First-principles data

hybrid DFT (HSE06) predicts that Ca₅Mg₃Si₄ [#215] has a Mg₂Si–Ca₂Si mixing energy (Fm3̄m endmembers as reference) of 5.238 meV/atom.